{"compound": "monoclinic Cu3Ni2(100) surface", "space_group": "C2/m, No. 12", "system": "d_slab = 3.6 Å", "method": "SevenNet-l3i5 (machine-learned potential)", "surface energy [J m-2]": 1.6}
{"compound": "FeB-type hafnium monosilicide(100) surface", "system": "d_slab = 13.7 Å", "method": "LDA", "remark": "doubtful: it includes the strain energy of another functional's geometry", "surface energy [J m-2]": 2.9}
{"compound": "CsBiF6", "space_group": "R-3", "system": "(11-20) surface, 4.1 Å film", "method": "r2SCAN+rVV10", "remark": "doubtful: it includes the strain energy of another functional's geometry", "surface energy [J m-2]": 0.2}
{"compound": "AuAg3", "space_group": "C2/m", "system": "(001) surface, 9.8 Å film", "method": "LDA", "surface energy [J m-2]": 1.3}
{"compound": "monoclinic NiRuSi2(001) surface", "space_group": "P2_1, No. 4", "system": "d_slab = 13.7 Å", "method": "PW91", "remark": "doubtful: it includes the strain energy of another functional's geometry", "surface energy [J m-2]": 1.7}
{"compound": "rhombohedral AlGaNP(11-20) surface", "space_group": "R3m, No. 160", "system": "d_slab = 7.0 Å", "method": "PBE", "surface energy [J m-2]": 0.3}
{"compound": "orthorhombic NiGe (nickel monogermanide)", "space_group": "Pmmn, No. 59", "system": "(010) facet, d_slab = 10.1 Å", "method": "PBE", "surface energy [J m-2]": 1.1}
{"compound": "orthorhombic ZrGeTe4(110) surface", "space_group": "Cmc2_1, No. 36", "system": "d_slab = 11.5 Å", "method": "PBEsol", "surface energy [J m-2]": 0.6}
{"compound": "trigonal WNb2CN2(11-20) surface", "space_group": "P3m1, No. 156", "system": "d_slab = 8.8 Å", "method": "r2SCAN", "remark": "doubtful: it includes the strain energy of another functional's geometry", "surface energy [J m-2]": 3.3}
{"compound": "orthorhombic MoW5(010) surface", "space_group": "Cmmm, No. 65", "system": "d_slab = 4.5 Å", "method": "PBE", "surface energy [J m-2]": 3.0}
{"compound": "corundum-type indium sesquioxide(0001) surface", "space_group": "R-3c, No. 167", "system": "d_slab = 9.8 Å", "method": "PBE", "surface energy [J m-2]": 1.0}
{"compound": "rocksalt magnesium selenide(001) surface", "space_group": "Fm-3m, No. 225", "system": "d_slab = 10.9 Å", "method": "PBE", "remark": "doubtful: it includes the strain energy of another functional's geometry", "surface energy [J m-2]": 0.3}
{"compound": "MoAl5", "space_group": "P6322", "system": "(10-10) surface, 12.8 Å film", "method": "PET-OMat-S (machine-learned potential)", "surface energy [J m-2]": 1.9}
{"compound": "trigonal Ga2NAs(11-20) surface", "space_group": "P3m1, No. 156", "system": "d_slab = 5.4 Å", "method": "PBEsol", "surface energy [J m-2]": 0.4}
{"compound": "Ti", "space_group": "Fm-3m", "system": "(110) surface, 22.9 Å film", "method": "PBE", "remark": "doubtful: it includes the strain energy of another functional's geometry", "surface energy [J m-2]": 2.1, "measured": "Ti (phase not stated): mean surface energy 1.7 J/m² (high temperature, printed temperature unit doubtful)"}
{"compound": "MgCo2", "space_group": "P63/mmc", "system": "(10-10) surface, 12.3 Å film", "method": "EAM (force field)", "surface energy [J m-2]": 1.1}
{"compound": "MgCdZnO3", "space_group": "Cm", "system": "(010) surface, 10.0 Å film", "method": "r2SCAN+D3(BJ)", "remark": "doubtful: it includes the strain energy of another functional's geometry", "surface energy [J m-2]": 1.3}
{"compound": "Ru (ruthenium metal)", "system": "(10-10) facet, d_slab = 9.3 Å", "method": "PBEsol", "surface energy [J m-2]": 3.4}
{"compound": "anti-NiAs-type niobium mononitride(10-10) surface", "system": "d_slab = 12.8 Å", "method": "PET-MAD-S 1.6 (machine-learned potential)", "surface energy [J m-2]": 2.4}
{"compound": "hexagonal lanthanum(III) oxide(0001) surface", "system": "d_slab = 18.6 Å", "method": "vdW-DF2", "surface energy [J m-2]": 0.8}
{"compound": "FeGa3", "space_group": "P42/mnm", "system": "(001) surface, 9.7 Å film", "method": "PBE", "remark": "doubtful: it includes the strain energy of another functional's geometry", "surface energy [J m-2]": 1.7}
{"compound": "Pb3Si2C", "space_group": "I-4m2", "system": "(100) surface, 4.1 Å film", "method": "r2SCAN+rVV10", "surface energy [J m-2]": 0.7}
{"compound": "CsCl-type RbBr", "space_group": "Pm-3m", "system": "(110) surface, 17.3 Å film", "method": "PBEsol", "surface energy [J m-2]": 0.2}
{"compound": "monoclinic InSc2N3(100) surface", "space_group": "C2/m, No. 12", "system": "d_slab = 9.5 Å", "method": "PET-MAD-S 1.6 (machine-learned potential)", "surface energy [J m-2]": 2.4}